Calculated properties

compound  space group  system  method  remark  result
Nb2Ni3RhAl6  I4mm  at 5 GPa  optB86b-vdW  -  density of states within about 0.4 eV of the Fermi level 0.464 states/eV per atom
lithium ozonide (LiO$_{3}$)  Imm2  -  r²SCAN  -  density of states within about 0.4 eV of the Fermi level 0.200 states/eV per atom
MoWNb$_{2}$S$_{4}$Se$_{4}$  Pmm2  -  GFN1-xTB (tight binding)  doubtful: it relaxed to a cell whose proportions differ from the given one's by over 8%  density of states within about 0.4 eV of the Fermi level 0.626 states/eV per atom; highest zone-centre vibration of the computed cell 344.7 cm⁻¹; energy of mixing from MoNbS2Se2 and WNbS2Se2 in the P-6m2 structure -0.864 meV/atom
Sc$_{2}$AsSe  C2/m  -  r²SCAN  -  density of states within about 0.4 eV of the Fermi level 0.428 states/eV per atom